Computed values

formula  space group  functional  remark  E_form [eV/atom]
CuW2O6  Fm-3m  GGA-PBE  doubtful: it includes the strain energy of another functional's geometry  -1.76
tetragonal Al3PAs2  #119  PET-OMAD-S (machine-learned potential)  -  -0.47
O1-lithium titanium disulfide  -  DFT-LDA  doubtful: it includes the strain energy of another functional's geometry  -1.72
trigonal Ru2CoSi6  #164  PET-OMat-S (machine-learned potential)  -  -0.33
orthorhombic HfSnSi2O8  #44  GGA-PBEsol  -  -2.62
trigonal NbTaP2  #156  SCAN  doubtful: it includes the strain energy of another functional's geometry  -0.14
trigonal FeAuTe2  #164  r²SCAN  doubtful: it includes the strain energy of another functional's geometry  0.16
cubic Fe2TaTi  #225  PW91  doubtful: it includes the strain energy of another functional's geometry  -0.28